Computed values

With rev-vdW-DF2, we obtain for the reaction MoCp(CO)2(NO)* + O* → MoCp(CO)(NO)* + CO2* on Mo(321) precovered with 10.8 O per nm² (surface cell area 1.67 nm²) (remark: this method missed its lab check on clean surfaces' barriers; the barrier may be too high, as the path starts above the reactants' lowest state; the layer rearranges into a higher form than its reference, and a lower one may exist) a reaction barrier referenced to the separately adsorbed reactants of 2.96 eV. With PBEsol on r2SCAN geometries, we obtain for substitutional Sb on the Al site in NiAl [Pm$\bar{3}$m, no. 221] (Δμ$_i$ ≤ 0 and vacancy E$_f$ ≥ 0 as the only bounds on the rich limits, no limits from other compounds) (remark: not checked against measurements) a Sb impurity formation energy in the Ni-rich limit, referenced to bulk Sb of 0.54 eV and a Sb impurity formation energy in the Al-rich limit, referenced to bulk Sb of 1.66 eV. Calculations on a Cu interstitial defect next to substitutional Sr on the Hf site in monoclinic HfO$_2$ [P2$_1$/c, no. 14] (charge 0, spin 1/2, about C1 symmetry, nucleus: O with 1 Cu at 1.93 Å and 3 Hf at 2.12 to 2.21 Å, 1.93 Å from the atom with the most spin) with PBEsol on HSE06 geometries (remark: the sign means little, as η is near 1) yield an e²qQ/h for ¹⁷O of -3.51 MHz. Calculations on the fourth transition state in the aqueous cleavage of the Si-Si bond of SiF3-Si(OH)3 (a cluster model of silicon) by F⁻ (3 further explicit waters, etchant at 1 mol/L, associative path; at this point: Si-O forms and H transfer) with ωB97M-V/SMD//B3LYP-D4 yield an intrinsic atomic orbital (IAO) charge on the Si center of 2.03 e, a net atomic charge of the leaving Si from IAO population analysis of 0.85 e and a Si-O WBO (bond being formed) of 0.07. Calculations on an O atom (bonded to 2 Ga and 2 Zn at 1.89 to 2.15 Å) in amorphous Ga-Zn oxide (Ga:Zn = 1:2) (defect-free, quenched sample 7) with HSE06 on r2SCAN geometries (remark: such values missed their lab check; a learned potential made the glass) yield a ¹⁷O NMR quadrupolar coupling parameter C_Q of 4.48 MHz. Calculations on Zr_Mg + V_Mg co-doped rocksalt MgO (2 and 2 per 16 f.u.) (minimum-energy arrangement found, unstressed, SG C2/m, axes of the pseudocubic cell labeled a ≤ b ≤ c, single domain, T = 0 K, fixed strain) with DFT-PBEsol (remark: the same calculation in r2SCAN+rVV10 missed its lab check; r2SCAN+rVV10 misses the rise in permittivity seen in real (Be,Mg)O films) yield a directionally averaged static relative permittivity ε$_r$ of 13.6, an ε$_s$ along a of 11.3, a static dielectric constant along b of 14.7 and a static dielectric constant along c of 14.7. Calculations on CoAl [Pm$\bar{3}$m, no. 221] (under uniaxial strain perpendicular to (110), in-plane lattice parameters fixed) with DFT-r2SCAN (remark: run without spin, though a magnetic state lies lower at the highest stress) yield a d(Co–Al) of the most stretched bond at tensile strain ε = 0% of 2.442 angstrom, a d(Co–Al) of the most stretched bond at tensile strain ε = 1.2% of 2.462 angstrom, a d(Co–Al) of the most stretched bond at tensile strain ε = 3% of 2.491 angstrom, a d(Co–Al) of the most stretched bond at tensile strain ε = 6% of 2.541 angstrom, a d(Co–Al) of the most stretched bond at tensile strain ε = 9% of 2.591 angstrom and a d(Co–Al) of the most stretched bond at tensile strain ε = 12% of 2.641 angstrom. Calculations on migration of the O interstitial in ZrB$_2$ [P6/mmm, no. 191] (along the fastest diffusion direction, in the (001) plane) with r2SCAN+rVV10 + harmonic transition-state theory on rescaled r2SCAN geometries and vibrations (remark: not checked against measurements) yield a log₁₀[D(100 °C)/(m² s⁻¹)] of -21.0, a log₁₀[D(400 °C)/(m² s⁻¹)] of -14.8, a log₁₀[D(800 °C)/(m² s⁻¹)] of -11.8, a diffusion activation energy Q (from the slope of the Arrhenius plot at 400 °C) of 1.03 eV and a base-10 logarithm of the Arrhenius prefactor for diffusion in m²/s at 400 °C of -7.0. With DFT-r2SCAN, we obtain for a Zn atom (bonded to 4 O and 1 H; to 5 O without the defect; 1.93 Å from the defect) at interstitial H (charge -1; as H on metal; nearest metals Zn at 1.7 Å, Zn at 1.9 Å, In at 2.3 Å, Zn at 2.5 Å and Zn at 3.1 Å) in amorphous multicomponent oxide with In, Ga and Zn cations in a mole ratio of 5:1:6 (remark: such values missed their lab check; a learned potential made the glass; usually not the lowest form at this charge; includes a lasting rearrangement of the glass) a ⁶⁷Zn quadrupolar coupling constant C_Q of -34.0 MHz and an asymmetry parameter η of the electric field gradient tensor of 0.88. Calculations on one impact of a neutral 25 eV Ar atom on Si(111):H (one H per top Si atom) after exchange of 5.2 H per nm² for F (vertical incidence, aimed 0.1 Å from the highest Si, line passing 0.10 Å from an H at z = +1.5 Å and 0.10 Å from an Si at z = 0 (z up from the top), slab 0 K, depth below the host's top atom, negative above) with r2SCAN molecular dynamics (remark: one trajectory, not a mean) yield a depth of the incident particle at 1.2 fs of -4.42 angstrom, a depth of the incident particle at 7.1 fs of -3.78 angstrom, a depth of the incident particle at 13 fs of -3.13 angstrom, a depth of the incident particle at 19 fs of -2.51 angstrom, a depth of the incident particle at 22.2 fs of -2.21 angstrom and a depth of the incident particle at 26.6 fs of -1.87 angstrom. Calculations on a bilayer of GaSe-type GaInSe2 (Se-In-Ga-Se from the bottom) on SnSe2 in AbC BaaB stacking (sites lettered from the bottom, anions in capitals, strained to a common lattice) with optB86b-vdW (remark: not checked against measurements) yield a VBM relative to the vacuum level above of -5.804 eV and an E$_{CBM}$ w.r.t. the vacuum above the top surface of -5.233 eV. With r2SCAN+rVV10, we obtain for cubic rocksalt (B1) GaN with zinc and tungsten substituting 6.25% and 2.08% of the cations, respectively (zero pressure, one Ga$_{44}$Zn$_3$WN$_{48}$ SQS) an effective coordination number of Ga of 5.9, a mean bond distance of Ga to its bonded neighbours of 2.105 angstrom, an effective coordination number of Zn of 5.9, a mean bond distance of Zn to its bonded neighbours of 2.180 angstrom, an effective coordination number of W of 5.2 and a mean bond distance of W to its bonded neighbours of 1.998 angstrom. With transition-state theory with Eckart tunneling on ωB97M-V//ωB97X-D3(BJ), we obtain for the gas-phase protolysis Rh(CH2CHCH2)(CO)2 + CH3CH2OH → Rh(CH3CH2O)(CO)2 + CH3CHCH2 (remark: this method missed its lab check on rates) a log10 rate constant (cm3 molecule-1 s-1, 100 °C, high-P limit) of -23.9, a log10 rate constant (cm3 molecule-1 s-1, 200 °C, high-P limit) of -22.0, a log10 rate constant (cm3 molecule-1 s-1, 300 °C, high-P limit) of -20.8 and a log10 rate constant (cm3 molecule-1 s-1, 400 °C, high-P limit) of -19.9. Calculations on an O atom (bonded to 1 In and 2 Ga; to 1 In, 1 Ga and 1 Zn without the defect; 3.71 Å from the defect) at interstitial H (charge -1; as a hydroxyl; nearest metals Ga at 2.4 Å, Ga at 2.6 Å, Ga at 2.6 Å, Zn at 2.7 Å and Zn at 2.8 Å) in amorphous In-Ga-Zn oxide (In:Ga:Zn = 1:1:4) with DFT-r2SCAN (remark: such values missed their lab check; a learned potential made the glass; it may ionize in a larger cell; metals trap two of the electrons, and in HSE06 such forms are almost never as stable as charge +1; includes a lasting rearrangement of the glass) yield a ¹⁷O NMR quadrupolar coupling parameter C_Q of -3.71 MHz and an asymmetry parameter η of the electric field gradient tensor of 0.77. With G0W0@ωB97X-D3(BJ)//ωB97X-D3(BJ), we obtain for gaseous P(OMe)3 (name: trimethoxyphosphine) (remark: not checked against measurements) an IE of occupied level 15, numbered from the top with degenerate levels merged of 22.6 eV, an IE of occupied level 16, numbered from the top with degenerate levels merged of 23.4 eV, an IE of occupied level 17, numbered from the top with degenerate levels merged of 31.3 eV and an IE of occupied level 18, numbered from the top with degenerate levels merged of 32.7 eV. With r2SCAN ΔSCF on HSE06 geometries, we obtain for a C atom (bonded to 1 H at 1.09 Å and 3 Si at 1.85 to 1.88 Å; bonded to the added H; 2.2 Å into the 4H-SiC from the interface) at a Si vacancy with added 2 H (charge -1; spin moment 1 μB; 2.1 Å into the 4H-SiC from the interface) in a stack of heterostructure of SiO$_2$ on 4H-SiC with (11$\bar{2}$0) substrate orientation (remark: atoms' shifts narrowly missed their lab check; one small model of the interface; the mean of any spin-split line) a C 1s binding energy minus its average over interior sites of the 4H-SiC without the defect of -0.47 eV.